Simulation summary

DFT-LDA predicts that SiSe [Fm-3m] has a relative energy E_rel (reference: Cmc21 structure) of 239.2 meV atom⁻¹.